Calculated properties

Crystal & Symmetry & Case & Method & Remark & Result \\
\hline
NbMo & Cmmm & - & DFT (PBEsol) & - & density of states within about 0.2 eV of the Fermi level 0.598 states/eV per atom; mean Fermi velocity 7.842 10⁵ m/s \\
calcium trisulfide (CaS$_3$) & Pmm2 & - & DFT (PBEsol) & doubtful & density of states within about 0.2 eV of the Fermi level 0.159 states/eV per atom \\
Co$_3$Pt$_2$Ni$_3$ & P$\bar{4}$m2 & -0.8% (001) biaxial strain & rSCAN & - & density of states within about 0.2 eV of the Fermi level 0.775 states/eV per atom; spin polarisation near the Fermi level -60.47 %; largest spin moment on one atom 2.089 μB \\
TaTiSi4 & Amm2 & on the lattice of ZrTiSi4 & DFT (PBE) & - & density of states within about 0.2 eV of the Fermi level 0.481 states/eV per atom \\
PtCu$_2$Al$_3$ & Fmm2 & - & DFT (PBE) & - & density of states within about 0.2 eV of the Fermi level 0.348 states/eV per atom \\
Sr$_2$FeTaO$_6$ & P4/mmm & - & LAK & - & density of states within about 0.2 eV of the Fermi level 0.105 states/eV per atom; spin polarisation near the Fermi level -62.45 %; largest spin moment on one atom 4.140 μB \\
In2NAs & R3m & -2% biaxial strain in the (0001) plane & DFT (PBE) & - & density of states within about 0.2 eV of the Fermi level 0.207 states/eV per atom; mean Fermi velocity 3.724 10⁵ m/s; energy relative to the unstrained cell 7.174 meV/atom; mean in-plane stress, positive in tension -2.624 GPa \\
Ti$_2$W$_3$ & Fmmm & -1.5% (010) biaxial strain & DFT (PBE) & - & density of states within about 0.2 eV of the Fermi level 1.126 states/eV per atom; energy relative to the unstrained cell 8.344 meV/atom; mean in-plane stress, positive in tension -5.329 GPa \\